Calculated properties

[r²SCAN] monoclinic Pb₂UTeO₈ in P2₁/c: Pugh ratio (K/G) = 1.76, longitudinal sound velocity = 4.03 km/s, transverse sound velocity = 2.29 km/s, average sound velocity = 2.55 km/s, θ_Debye = 308 K, minimum lattice thermal conductivity κ_min = 0.79 W/m·K
[r²SCAN] LaAs2P in Pm: average Bader charge of La = 1.68 e, average Bader charge of As = -0.32 e, average Bader charge of P = -1.03 e